compound	symmetry	system	functional	result
rhombohedral Hf2TaC2	R-3m, No. 166	-	RPA@r²SCAN	formation energy -0.8 eV atom⁻¹
orthorhombic Lu2Ba2O5	Ima2, No. 46	(100) plane strained biaxially by +1.5%	hybrid DFT (HSE06)	calculated band-gap energy 3.9 eV
TiPt2S5Se	Cm	-	PBE0	calculated band-gap energy 2.0 eV
tetragonal CoRuTa2	P4/mmm, No. 123	under 12 GPa pressure	DFT-LDA	total magnetic moment per atom 0.0 μB/atom